According to HSE06 with spin-orbit coupling, HgGaSbTe [R3m] has an E_g (HSE06+SOC) of 0.00 eV and an E_inv (HSE06, negative for inverted bands) of -0.04 eV.
At the HSE06 with spin-orbit coupling level, zinc blende InAs shows an E_g (HSE06+SOC) of 0.31 eV and an E_inv (HSE06, negative for inverted bands) of 0.31 eV.